According to r2SCAN+rVV10, HfZrV2Se2Te6 (Pm) has an electronic density of states near the Fermi level (within about 0.4 eV) of 0.451 states/eV per atom, a spin polarization near EF of 54.68 % and a maximum spin magnetic moment on a single atom of 1.726 μB.
At the rev-vdW-DF2 level, Nb2V2S5Se3 (P3m1) (at 3 GPa) shows an electronic density of states near the Fermi level (within about 0.4 eV) of 0.601 states/eV per atom, a spin polarization near EF of 4.59 % and a maximum spin magnetic moment on a single atom of 0.545 μB.